a shorted capacitor of wurtzite AlN (0001) between Ti-ended TiN(111) electrodes, 8 cation planes thick, rock-salt TiN strained to fit the film, abrupt single-domain model, with 1/3 N added for each outermost cation at its top interface, polarized away from the top interface by TASK on r²SCAN+rVV10 geometries (remark: not checked against measurements; sensitive to spin in the reference capacitor) => shift in the top-electrode electron injection barrier, referenced to the stoichiometric interface 0.97 eV